First-principles data

CaSn2N2 in R-3m by r²SCAN+rVV10 → reciprocal of the direction-averaged inverse hole effective mass 0.443 m₀
Fr2MgTe2 in Ibam by DD-PBE0 → calculated direct band gap 3.465 eV
AlB2N3 in Imm2 by r2SCAN → longest center-to-vertex distance in the Al coordination polyhedron 1.864 Å
Li2BiSbS4 in P2/m by r²SCAN+D3(BJ) → wavenumber of the lowest-lying optical phonon at the Brillouin zone centre (negative if imaginary) -70.50 cm-1, mean clamped-ion dielectric constant 9.480, n∞ (orientational average) 3.079